According to r²SCAN, NaErCl4 (P2/c) has a theoretical density of 3.42 g cm⁻³ and an E_hull (compound itself excluded from the hull) of -3 meV/atom.